Simulation summary

compound & system & theory & remark & result \\
\hline
non-crystalline TiSi$_{2}$O$_{6}$ & one Ar atom, at one cell's bottleneck, in a ring of 2 Ti, 4 Si and 6 O atoms, centred 2.19 Å from the nearest atom of the undisturbed glass, closest contact Ar to O 2.67 Å & r2SCAN on r2SCAN+rVV10 geometries & not checked against measurements; a learned potential made the glass; bonds of the glass change & barrier to permeation (highest point of the easiest path through the glass, relative to the free gas) 1.40 eV; barrier to diffusion (highest point of the easiest path through the glass, relative to the lowest site) 1.46 eV \\
non-crystalline GeSe & one H2O molecule, single-cell bottleneck, center-to-nearest-atom distance 1.98 Å in the pristine glass, closest approach 2.06 Å between H and Se & r2SCAN+rVV10 & not checked against measurements; a learned potential made the glass; a lower path may be missing & barrier to permeation (highest point of the easiest path through the glass, relative to the free gas) 0.61 eV; barrier to diffusion (highest point of the easiest path through the glass, relative to the lowest site) 1.10 eV; zero-point correction to the barrier to permeation 0.06 eV \\
non-crystalline MgAl$_{2}$O$_{4}$ & one triplet O2 molecule, single-cell bottleneck, center-to-nearest-atom distance 1.03 Å in the pristine glass, closest approach 1.90 Å between O and Al & rev-vdW-DF2 on r2SCAN+rVV10 geometries & not checked against measurements; a learned potential made the glass; bonds of the glass change; the search can miss sites where the gas takes an electron or reacts; for the intact gas, which may also react with the glass; the gas reacts beyond the saddle; the barrier is only a lower bound for its path; the gas is partly an ion, which semilocal DFT favours; some of the gas's spin passes to the glass; a lower path may be missing & barrier to permeation (highest point of the easiest path through the glass, relative to the free gas) 3.02 eV; barrier to diffusion (highest point of the easiest path through the glass, relative to the lowest site) 2.30 eV \\
amorphous GeSe2 & one CH4 molecule, at one cell's bottleneck, in a ring of 10 Ge and 10 Se atoms, centred 2.56 Å from the nearest atom of the undisturbed glass, closest contact H to Se 2.61 Å & r2SCAN+rVV10 & not checked against measurements; a learned potential made the glass & barrier to permeation (highest point of the easiest path through the glass, relative to the free gas) 0.53 eV; barrier to diffusion (highest point of the easiest path through the glass, relative to the lowest site) 0.74 eV; zero-point correction to the barrier to permeation 0.07 eV \\